Simulation summary

Calculations on cubic ruthenium tetroxide (-1.2% equibiaxial strain in (111)) with rev-vdW-DF2 yield a calculated smallest direct gap of 2.323 eV. Calculations on S1 Te1 W1 (P-6m2, hexagonal) with LDA (VWN) (remark: doubtful: the gap is so narrow that the bands may be crossed or inverted) yield a calculated smallest direct gap of 0.222 eV. With HSEsol, we obtain for Hf3 O8 Ti1 (I-42m, tetragonal) a calculated smallest direct gap of 5.170 eV. Calculations on Ga3AlPAs3 (Amm2) with HSE06@PBE yield a calculated smallest direct gap of 1.435 eV.